DFT results

r²SCAN predicts that Rb3SbBr6 [Fm-3m] has a heat of formation of -1.54 eV per atom.

MACE-MPA-0 (machine-learned potential) predicts that NbGe2 [#139] (ε_biax = -1.5% in the (001) plane) has a mean atomic volume of 16.3 A^3/atom.